* ordered Sn₀.₅Ge₀.₅ (Imm2), +2.25% shear deformation between [010] and [100]: GFN1-xTB (tight binding) lowest optical phonon at the zone centre (negative if imaginary) 25.61 cm⁻¹
* C₃Ca₂ (C2/m): DFT (r2SCAN) lowest optical phonon at the zone centre (negative if imaginary) 159.7 cm⁻¹
* Ba₂O₄Sn (Fddd): hybrid DFT (HSE06) lowest optical phonon at the zone centre (negative if imaginary) 48.90 cm⁻¹
* La2GaTe (Cmcm): hybrid DFT (HSE06) lowest optical phonon at the zone centre (negative if imaginary) 41.55 cm⁻¹